DFT results

Pt₂IrO₆ (space group No. 31) / r²SCAN / heat of formation -0.72 eV/atom
Cs₄Ag₂VPS₈ (space group No. 1) / HSE06 / signed distance to the hull of all other phases (positive above) 5 meV/atom